DFT results

IrYF6 (R-3) was studied in DFT (PBEsol), where its compression modulus equals 7 GPa.
Within hybrid DFT (HSE06), tetragonal MnRbCsCl4Br2 (I-4m2) is found to have a calculated Eg of 1.50 eV.
tetragonal RhCs2Cl4IBr (I4mm) was studied in BEEF-vdW, where its DOS near EF (about ±0.2 eV) equals 0.896 states/eV per atom, its spin polarisation of the electronic states near the Fermi level equals -68.92 % and its largest atomic spin magnetic moment equals 0.452 μ_B.
trigonal Zn2PbSrO2S2 (P3m1) was studied in vdW-DF-cx, where its E_f equals -1.56 eV/atom.
Within DFT (PBEsol), orthorhombic CrCsS2 (Immm) (magnetic moments reversed on every other (001) plane) is found to have a magnetic moment per atom of 0.00 μB per atom.
monoclinic Ga2SeS (Cm) was studied in DFT (LDA), where its calculated Eg equals 0.93 eV.
Within DFT (r2SCAN), triclinic Hg2CdMgSe4 (P-1) (+2.4% biaxial strain in (010), no Poisson relaxation) is found to have a calculated Eg of 1.66 eV.
Y4Sc3 (I4/mmm) was studied in DFT (PBEsol), where its elastic constant C33 equals 61.24 GPa, its elastic constant C44 equals 34.58 GPa, its νH equals 0.282, its longitudinal wave speed cL in a polycrystal equals 4.284 km s⁻¹, its S-wave velocity of the polycrystalline material equals 2.360 km s⁻¹ and its Debye temperature from elastic wave velocities equals 259.0 K.
monoclinic nickel thiophosphate (NiPS3) (C2/m) (uniaxial strain ε = +2% along [100]) was studied in DFT (LDA), where its magnetic moment per atom equals 0.00 μB per atom.
Experimentally, unstrained CuO (monoclinic, C2/c) has a density of 6.45 g/cm³ (293 K). Within DFT (r2SCAN), orthorhombic copper(II) oxide (CuO) (Cmce) (uniaxial strain ε = -0.5% along [100]) is found to have a cell parameter a of 3.872 angstrom, a length of lattice vector b of 5.424 angstrom, a lattice parameter c of 7.834 angstrom, a density ρ of 6.422 g/cc, an average nearest-neighbour interatomic distance of 1.948 angstrom and a shortest O–X distance (X in the first shell) of 1.948 angstrom.
Within PET-OMat-S (machine-learned potential), Cr7Ge (I4/mmm) is found to have an E_f of 0.01 eV/atom.
orthorhombic Sn3Pb4S7 (Imm2) was studied in hybrid DFT (HSE06), where its volume per atom equals 25.7 Å3/atom.
orthorhombic Zn2HgMgTe4 (Fmm2) was studied in DFT (r2SCAN), where its volume per atom equals 31.5 Å3/atom.
tetragonal Co6TaHfSc4 (I4/mmm) was studied in DFT (PBEsol), where its E_f equals -0.35 eV/atom.
Within PET-OMat-S (machine-learned potential), Cu2CdGeSe2Te2 (Fmm2) (-2.4% uniaxial strain along [100], other dimensions held) is found to have a total energy per atom referenced to zero strain of 4.199 meV/atom and a uniaxial stress (+ tensile, − compressive) of -2.107 GPa.
monoclinic Ni3Mo7 (C2/m) was studied in DFT (PBEsol) (remark: without LO-TO splitting), where its ω_max(Γ) equals 260 cm⁻¹.
BaSb7O9 (P4/mmm) was studied in DFT (r2SCAN), where its volume per atom equals 16.2 Å3/atom.
Within DFT (r2SCAN), rhombohedral AlPtSr2 (R3m) (+1.2% isotropic strain within the (0001) plane) is found to have a DOS near EF (about ±0.2 eV) of 0.803 states/eV per atom, an average electron speed at the Fermi level of 4.457 10⁵ m/s, a total energy per atom referenced to zero strain of 2.492 meV/atom and a half-trace of the in-plane stress tensor (compression negative) of 0.842 GPa.
monoclinic Ti3CrP4 (P2/m) was studied in HISS (remark: not the ground state), where its DOS near EF (about ±0.2 eV) equals 0.272 states/eV per atom, its spin polarisation of the electronic states near the Fermi level equals -9.67 % and its largest atomic spin magnetic moment equals 3.059 μ_B.
Within PET-MAD-S 1.6 (machine-learned potential), cubic W2VTa (Fm-3m) is found to have a longitudinal wave speed cL in a polycrystal of 4.295 km s⁻¹, a S-wave velocity of the polycrystalline material of 1.996 km s⁻¹ and a Debye temperature from elastic wave velocities of 266.7 K.
Within MACE-MPA-0 (machine-learned potential), hexagonal Al3Zn2NiY3 (P-62m) (uniaxial strain ε = -1% along [0001]) is found to have a total energy per atom referenced to zero strain of 0.453 meV/atom and a uniaxial stress (+ tensile, − compressive) of -0.715 GPa.
tetragonal AgMgRbTe2 (I-4m2) was studied in DFT (r2SCAN), where its modulus of rigidity (Hill average) equals 10.61 GPa, its isotropic Young's modulus in the Voigt–Reuss–Hill (VRH) scheme equals 27.56 GPa, its elastic constant C11 equals 52.68 GPa, its elastic constant C12 equals 8.08 GPa and its elastic constant C13 equals 12.45 GPa.
cubic SnCoTiLi (F-43m) was studied in hybrid DFT (HSE06), where its E_f equals -0.33 eV/atom.
Within TPSS, NbVRu3Ge2 (R3m) (remark: doubtful: it includes the strain energy of another functional's geometry) is found to have an E_f of -0.39 eV/atom.